First-principles data

Crystal & Case & Functional & Remark & Result \\
\hline
H interstitial near the amorphous Al$_{2}$O$_{3}$/amorphous InGaZn$_{4}$O$_{7}$ interface & amorphous InGaZn$_{4}$O$_{7}$ layer, 3.9 Å away from interface 2, bonded to 1 oxygen when the charge is +1, and to 1 indium and 1 zinc when it is -1 & r²SCAN & one site in one model; one charge is only metastable; includes a wider rearrangement of the stack; its depth differs with its charge; the same calculation in HSE06 missed its lab check & Fermi level above the amorphous InGaZn$_{4}$O$_{7}$ VBM at which charge states +1 and 0 have equal formation energy 3.63 eV \\
oxygen vacancy with incorporated hydrogen near the interface between amorphous HfO$_{2}$ and the amorphous InGaZn$_{4}$O$_{7}$ beneath it & distance from interface 1 into the amorphous InGaZn$_{4}$O$_{7}$: 2.7 Å & r²SCAN & one site in one model; one charge is only metastable; the glass itself may hold the carrier; the passivant doesn't stay bonded at the defect; includes a wider rearrangement of the stack; the same calculation in HSE06 missed its lab check & Fermi level above the amorphous InGaZn$_{4}$O$_{7}$ VBM at which charge states +3 and +1 have equal formation energy 1.78 eV \\